substrate-free film comprising 5 (111) cation planes of the cubic ZrO2 crystal (P-43m), 2 × (O → NH) per face per cell, cell area 45 Å² by LDA on r²SCAN+rVV10 geometries (remark: not checked against measurements; the film left that phase as it relaxed, and what it became depends on the search; the bare film was held to its symmetry) → energy change from the bare film (per O replaced by NH, taking up NH3 and giving off H2O, negative if favorable) 0.943 eV
unsupported 2-cation-layer (001) slab cleaved from ferroelectric o-HfO2 (Pca21), polar axis [001], (1×2) surface cell of 52 Å², 1 O²⁻ per cell transferred from the P− to the P+ surface, signs refer to the as-cut polarization by r²SCAN on r²SCAN+rVV10 geometries (remark: not checked against measurements; the film left that phase as it relaxed, and what it became depends on the search; rough, as the bare film leaves this phase) → energy change from the bare film (per pair of charges put on the faces, negative if favorable) -0.065 eV
t-Hf0.5Zr0.5O2 (112) slab in vacuum (P42/nmc, 8 cation layers), indexing cell 3.6 × 3.6 × 5.2 Å, alternate-plane Hf/Zr order, adsorbate per face: 1 O as peroxide per 37 Å² by PBEsol on r²SCAN+rVV10 geometries (remark: not checked against measurements; rough, as the bare film leaves this phase) → energy change from the bare film (per O added as a peroxide, taking up O2, negative if favorable) -0.155 eV